Calculated properties

formula; space group; case; functional; theoretical band gap Eg [eV]
KLaHfZrO6; I-4, tetragonal; -; HSE06@PBE; 5.78
Ga2AlPAs2; I-4m2, tetragonal; (001) biaxial strain, ε = +1%; HSE06@PBE; 1.67